First-principles data

DFT (PBEsol) predicts that GeSiC (Imm2, #44) (-1.5% uniaxial deformation along [100]) has a DOS within ~0.2 eV of EF of 0.179 states/eV per atom, a strain energy of 0.424 meV/atom and a uniaxial stress σ (positive in tension) of -0.508 GPa.

optB88-vdW gives IrNbTaV (F-43m, #216) (at the lattice parameters of TiTaNbIr) a DOS within ~0.2 eV of EF of 0.630 states/eV per atom.

vdW-DF3-opt2 gives TiMoSSe3 (P3m1) a DOS within ~0.2 eV of EF of 0.325 states/eV per atom.

r²SCAN+SOC gives GaRuSr2 (R3m, #160) a DOS within ~0.2 eV of EF of 0.813 states/eV per atom.

hybrid DFT (HSE06) gives MoSi2-type PdTi2 (-3% biaxial strain parallel to (100)) a DOS within ~0.2 eV of EF of 0.479 states/eV per atom, a mean Fermi speed of 5.520 10⁵ m/s, a strain energy of 24.38 meV/atom and an average in-plane stress (σxx + σyy)/2 (tensile > 0) of -8.155 GPa.

r²SCAN+rVV10 predicts that FeIrCu2 (P4mm) (remark: not the ground state) has a DOS within ~0.2 eV of EF of 0.802 states/eV per atom, a mean Fermi speed of 3.813 10⁵ m/s, a spin polarisation near the Fermi level of -3.61 % and a largest local spin magnetic moment μ_spin of 3.027 Bohr magnetons.

DFT (r2SCAN) gives ZnPdRhCd (F-43m, #216) a DOS within ~0.2 eV of EF of 0.212 states/eV per atom and a mean Fermi speed of 8.382 10⁵ m/s.

hybrid DFT (HSE06) gives WScB2 (Amm2, #38) a DOS within ~0.2 eV of EF of 0.266 states/eV per atom and a mean Fermi speed of 6.131 10⁵ m/s.